formula, space group, functional, ε_inf, lowest optical phonon frequency ω_opt(Γ) [cm-1], top of the phonon spectrum at Γ with the LO–TO correction applied [cm-1], mean polar phonon frequency [cm-1], lab value
zirconia (ZrO2), #29, DFT (r2SCAN), 5.04, 121, 792, 219, ZrO2 (phase not stated): electronic permittivity 4.8 (refractive index squared)